Computed values

PBEsol predicts that AlBN2 [Pmn21] (+3% biaxial strain in the (100) plane, other dimensions held) has an E_strain of 29.38 meV/atom and an average in-plane stress (σ_xx + σ_yy)/2 (tensile > 0) of 18.62 GPa.